[DFT (r2SCAN)] CaAl₂HfO₆ (Pmc2₁): calculated density = 6.24 g/cm^3, formation energy with respect to competing phases = 51 meV/atom, cohesive energy per atom = 6.71 eV atom⁻¹
[DFT (r2SCAN)] InRuO₃ (P2/c): calculated density = 7.71 g/cm^3, formation energy with respect to competing phases = 95 meV/atom, cohesive energy per atom = 4.81 eV atom⁻¹, total density of states (TDOS) at E_F = 0.04 per eV per atom
[r²SCAN+rVV10] HgNiSe₂ (I4/mcm): calculated density = 7.99 g/cm^3, formation energy with respect to competing phases = 216 meV/atom, cohesive energy per atom = 2.87 eV atom⁻¹, total density of states (TDOS) at E_F = 0.43 per eV per atom
[DFT (r2SCAN)] Cu₂Ga₅O₂N (Cc): calculated density = 6.31 g/cm^3, formation energy with respect to competing phases = 59 meV/atom, cohesive energy per atom = 4.07 eV atom⁻¹
[DFT (r2SCAN)] Ca₂CuIn (Pmmn): calculated density = 3.93 g/cm^3, formation energy with respect to competing phases = 106 meV/atom, cohesive energy per atom = 2.88 eV atom⁻¹, total density of states (TDOS) at E_F = 0.83 per eV per atom
[DFT (r2SCAN)] Sr₂MgAlN₃ (P2₁): calculated density = 4.28 g/cm^3, formation energy with respect to competing phases = 16 meV/atom, cohesive energy per atom = 4.40 eV atom⁻¹
[r²SCAN+rVV10] CuHfSnO₅ (P2₁): calculated density = 7.81 g/cm^3, formation energy with respect to competing phases = 77 meV/atom, cohesive energy per atom = 5.87 eV atom⁻¹
[DFT (r2SCAN)] Sc₃ZrN (P6₃/mmc): calculated density = 4.18 g/cm^3, formation energy with respect to competing phases = 34 meV/atom, cohesive energy per atom = 5.36 eV atom⁻¹, total density of states (TDOS) at E_F = 0.55 per eV per atom
[DFT (r2SCAN)] SrGaO (P2₁/m): calculated density = 5.44 g/cm^3, cohesive energy per atom = 4.39 eV atom⁻¹, total density of states (TDOS) at E_F = 0.15 per eV per atom
[DFT (r2SCAN)] LuFe₂GeC (Cmcm): calculated density = 9.04 g/cm^3, formation energy with respect to competing phases = 22 meV/atom, cohesive energy per atom = 5.39 eV atom⁻¹, total density of states (TDOS) at E_F = 0.26 per eV per atom
[DFT (r2SCAN)] Cd₄Zn₉Mn₂Ge₃S₁₈ (P3m1): calculated density = 4.23 g/cm^3, formation energy with respect to competing phases = 54 meV/atom, cohesive energy per atom = 3.26 eV atom⁻¹
[DFT (r2SCAN)] Y3Fe7Os2 (R-3m): calculated density = 8.84 g/cm^3, formation energy with respect to competing phases = 112 meV/atom, cohesive energy per atom = 5.12 eV atom⁻¹, total density of states (TDOS) at E_F = 0.53 per eV per atom
[r²SCAN+U+rVV10] CuPdO₂ (P4₂/mmc): calculated density = 7.25 g/cm^3, total density of states (TDOS) at E_F = 0.133 per eV per atom
[r²SCAN+rVV10] ZrW₂O₇ (C2/c): calculated density = 7.90 g/cm^3, formation energy with respect to competing phases = 85 meV/atom, cohesive energy per atom = 6.92 eV atom⁻¹, total density of states (TDOS) at E_F = 0.27 per eV per atom
[DFT (r2SCAN)] V₂N (divanadium nitride) (P3̄m1): calculated density = 6.15 g/cm^3, formation energy with respect to competing phases = 60 meV/atom, cohesive energy per atom = 5.74 eV atom⁻¹, total density of states (TDOS) at E_F = 0.56 per eV per atom; vs measured: V2N (P-31m): density 5.99 g/cm³
[r²SCAN+rVV10] In₃P₂ (Pm): calculated density = 5.23 g/cm^3, formation energy with respect to competing phases = 19 meV/atom, cohesive energy per atom = 3.27 eV atom⁻¹, total density of states (TDOS) at E_F = 0.10 per eV per atom